With DFT (r2SCAN), we obtain for the (0001) face of ordered Hf0.75Zr2.25O (space group No. 155) a surface energy of 1.93 J/m2.

With r2SCAN+rVV10, we obtain for the (01-12) face of InPF6 (space group No. 148) a surface energy of 0.19 J/m2.

With DFT (r2SCAN), we obtain for the (001) surface of Ho2HgPb3 (space group Amm2) a surface energy of 0.59 J/m2.

Calculations on the (01-12) face of Sc5SbTe4 (space group No. 166) with r2SCAN+rVV10 yield a surface energy of 0.83 J/m2.

With DFT (r2SCAN), we obtain for the (10-1) face of ScMo2O6 (space group No. 14) a surface energy of 1.03 J/m2.

Calculations on the (201) surface of Dy2Te4O11 (space group C2/c) with DFT (r2SCAN) yield a surface energy of 0.49 J/m2.

Calculations on the (221) face of ordered Hg0.4Cd0.4Zn0.2Se (space group No. 5) with r2SCAN+rVV10 yield a surface energy of 0.42 J/m2.

With r2SCAN+rVV10, we obtain for the (10-10) face of Zn3Al2SeS5 (space group No. 146) a surface energy of 0.74 J/m2.

With DFT (r2SCAN), we obtain for the (0001) face of Sc3SnN2 (space group No. 194) a surface energy of 1.98 J/m2.

Calculations on the (321) face of RhPb2 (space group No. 140) with DFT (r2SCAN) yield a surface energy of 0.62 J/m2.

Calculations on the (111) face of ThAgSn2 (space group No. 123) with DFT (r2SCAN) yield a surface energy of 0.81 J/m2.

Calculations on the (102) surface of La2BiO2 (space group I4/mmm) with DFT (r2SCAN) yield a surface energy of 0.72 J/m2.